crystal	symmetry	method	bulk modulus [GPa]
tetragonal YSc3Cu4	P4/mmm, #123	SevenNet-0 (machine-learned potential)	86